Calculated properties

We ran a mean-field microkinetic model on RPBE//rev-vdW-DF2 (worse than guessing on published processes) on thermal ALD of TiSi2 on Si-terminated C49-TiSi2(021) (axes a < c < b) from Ti(N(CH3)2)4, then Si2H6 (doses: 10 Pa for 2 s then 100 Pa for 10 s, with 5 s purges) (remark: this model missed its lab check; the model has no sink for the precursor's carbon, so any that stays limits growth; no growth of TiSi2; that may be false, as this functional puts deposition too far uphill; not yet steady) and found that its net Si atom uptake per ALD cycle at 300 °C is 0.0071 atoms/nm², its net Ti atom uptake per ALD cycle at 300 °C is 0.00 atoms/nm², its net Si atom uptake per ALD cycle at 400 °C is 0.00 atoms/nm² and its net Ti atom uptake per ALD cycle at 400 °C is 0.00 atoms/nm².

When a Si dangling bond (backed by two Si and one O) near the interface of ZrO2/SiO2 on Si(001) (0.5 Å into the Si from interface 4, the lower (001) face of Si against SiO2) is calculated with r²SCAN (remark: one site in one model; the same calculation in HSE06 failed its lab check), the effective correlation energy U (negative for negative-U behavior), charge state 0 is 0.86 eV.

We ran r²SCAN on a Ga atom (bonded to 4 O at 1.84 to 1.89 Å) in a-In–Ga–Zn–O with cation ratio In:Ga:Zn = 1:3:2 (pristine structure from quench run 1) (remark: such values missed their lab check; a learned potential made the glass) and found that its NQCC C_Q for Ga-71 is -11.0 MHz and its η (EFG) is 0.47.

We ran r²SCAN+rVV10 with HSE06 band edges on a Sc<sub>W</sub> center in 2H-WS<sub>2</sub> (remark: less sure for a partly filled d or f shell; this method missed its lab check) and found that its (0/-) acceptor level above the valence band is 0.12 eV, its (0/-) acceptor level below the conduction band is 1.46 eV, its (-/2-) double acceptor level above the valence band is 1.00 eV and its (-/2-) double acceptor level below the conduction band is 0.58 eV.

We ran r²SCAN+rVV10 on a surface O atom (bonded to H and Si, and to Hf of the adsorbate; level with the adsorbate-free surface's top heavy atom) beside the adsorbed product of the step Hf-O-H* + HfCl4 → Hf-O-HfCl3* + HCl (earlier: HfCl4 binds at O-H and loses Cl as HCl, then H2O replaces the grafted group's Cl with OH, releasing HCl (three times)) on hydroxylated α-cristobalite SiO<sub>2</sub>(101) (single silanols, 4.9 OH/nm²) (coverage 0.61 × 10¹⁴ cm⁻²) (remark: the product may have lower forms) and found that its internuclear distance of the oxygen-hydrogen bond is 0.98 angstrom, its internuclear distance of the oxygen-silicon bond is 1.69 angstrom and its surface–adsorbate O–Hf bond length is 2.26 angstrom.

When the reaction MoO2Cl2 → MoOCl2* + O* at a full inhibitor layer of acetylacetone (enol) (bound by Hacac → C5H7O2* + ½ H2; 3.3 per nm²) on bare molybdenum(110) (simulation cell cross-section 1.54 nm²) is calculated with rev-vdW-DF2//r²SCAN+rVV10 (remark: not checked against measurements; from a constrained structure, not a true saddle; the inhibitors move aside, over an unknown barrier; the top may be a constrained point on the way into the layer), the TS energy relative to separated reactants is 0.10 eV and the change in transition-state energy on inhibition, inhibited minus uninhibited, most favourable site on each surface is 4.74 eV.

When the hcp Ru(0001) / about 10 Å of melt-quenched Ta<sub>2</sub>ON / hcp Ru(0001) junction (most stable of 3 small samples, stacking sequence given bottom to top, close-packed rows aligned) is calculated with r²SCAN (remark: this method missed its lab check; a learned potential made the glass), the unrelaxed work of separation at the weakest rigid cut is 3.50 J/m², the relaxed work of separation at the weakest unrelaxed cut is 2.22 J/m², the unrelaxed W<sub>ad</sub>, lower Ru/Ta<sub>2</sub>ON is 6.30 J/m² and the rigid work of separation between the Ta<sub>2</sub>ON and the upper Ru is 5.79 J/m².

When the wet-etch reaction in which aqueous HF<sub>2</sub>⁻ breaks the Si-Si bond of silicon modeled as a Si(OH)<sub>3</sub>-SiH<sub>3</sub> cluster (1 further explicit water, etchant at 1 mol/L, associative path) is calculated with PBE0-D3(BJ)/SMD//B3LYP-D4 (remark: this method missed its lab check; with so few waters the separated reactants lie too high, so the etchant seems too reactive), the Gibbs energy of activation at 25 °C taken as the largest increase from the reactants or any preceding minimum is 55.2 kJ mol⁻¹ and the decadic logarithm of the Eyring–Polanyi rate per bond in s⁻¹ at 25 °C with etchant at 1 mol dm⁻³ is 3.1.

When SiGe (F-43m) with In replacing 0.926% of the Si atoms (2.2×10²⁰ cm⁻³) (ordered alloy phase, periodic dopants in the neutral charge state, lattice vectors of the r2SCAN-relaxed undoped host) is calculated with r²SCAN (remark: not checked against measurements), the direction-averaged linear strain of the lattice at zero stress is 0.085 %, the doping-induced linear strain coefficient β (ε = βN) is 3.93 Å3 and the calculated energy gap change attributable purely to doping-induced lattice strain is 0.004 eV.

When a primary Al recoil in Al<sub>2</sub>O<sub>3</sub> (corundum, PKA CN = 6 (O), N = 190 atoms, T = 0 K, impulse ~3° off a ligand→PKA vector and 14° off a PKA→ligand vector, polar angle 61° from c, impact parameter b = 0.5 Å for the O atom 1.9 Å ahead, one MD run with E<sub>PKA</sub> = 29.7 eV) is calculated with r²SCAN molecular dynamics, the potential energy increase ΔU with respect to the ideal lattice after 37.24 fs is 22.11 eV, the potential energy increase ΔU with respect to the ideal lattice after 55.49 fs is 23.82 eV, the potential energy increase ΔU with respect to the ideal lattice after 81.74 fs is 22.76 eV, the potential energy increase ΔU with respect to the ideal lattice after 120.12 fs is 18.05 eV, the potential energy increase ΔU with respect to the ideal lattice after 181.27 fs is 18.10 eV and the potential energy increase ΔU with respect to the ideal lattice after 270.56 fs is 16.57 eV.

When the dissociation of gaseous B<sub>2</sub>Cl<sub>4</sub> into two BCl<sub>2</sub> fragments (parent molecule: diboron tetrachloride) is calculated with B2GP-PLYP-D3(BJ)//ωB97X-D3(BJ) (remark: not checked against measurements), the bond dissociation energy (BDE) at 0 K is 4.27 eV.

When the reaction Si-H* + SiHCl3 → Si-Cl* + SiH2Cl2 on (110)-oriented silicon terminated with one hydrogen per topmost surface atom (simulation cell cross-section 1.25 nm²) is calculated with r²SCAN+rVV10 (remark: not checked against measurements), the ΔE<sub>r</sub> for forming the adsorbed products from the non-interacting reactants is -0.23 eV, the overall reaction energy, separated reactants to separated products is 0.04 eV and the reaction energy for desorption of the gaseous product is 0.27 eV.

We ran r²SCAN+rVV10 on MoCl5 adsorbed on a full inhibitor layer of butanethiol (bound by BuSH → C4H9S* + ½ H2; 5.7 per nm²) on bare ruthenium(0001) (simulation cell cross-section 1.57 nm²) (remark: not checked against measurements; the adsorbed precursor is ionized, so this holds only at about one per cell) and found that its molecular adsorption energy (negative if bound) is -1.62 eV.

When the surface reaction CCHCHCO_ads → CHCHC_ads + CO_ads over Rh(111) is calculated with r²SCAN+rVV10//rev-vdW-DF2 (remark: not checked against measurements; the slab's lower magnetic state isn't used), the surface reaction energy ΔE, each adsorbate in its own cell is -0.47 eV.

When the gas-phase dissociation ZrF4(NHMe2) → ZrF4 + HNMe2 is calculated with B2GP-PLYP-D3(BJ)//ωB97X-D3(BJ) (remark: not checked against measurements), the bond dissociation energy (BDE) at 0 K is 1.21 eV.

We ran r²SCAN on SrAuSi<sub>3</sub> (space group I4mm, no. 107) (DFT-r2SCAN optimised crystal structure) and found that its (ρ₀λ)_a, constant mean free path is 13.7 ×10⁻¹⁶ Ω m², its c-axis ρ₀λ figure of merit in the constant-mean-free-path approximation is 53.2 ×10⁻¹⁶ Ω m² and its resistivity × mean free path (constant MFP, based on direction-averaged conductivity) is 18.2 ×10⁻¹⁶ Ω m².